HSE06 gives RbGeI3 (P212121) a theoretical least direct gap of 1.80 eV.
r2SCAN gives YBi₂TcO₈ (C2/m) a formation energy of -1.97 eV/atom.
r2SCAN gives LaCoCu4 (Cmmm) a largest atomic moment of 1.55 μB, a magnetisation of 0.00 T, a size of the spin polarisation at Fermi level of 0.0 % and a lead of parallel spins over the best other order of -64 meV per magnetic atom.
r2SCAN predicts that the (11-1) surface plane of RuB₄S₄ (P1) has a surface energy of 0.59 J/m2.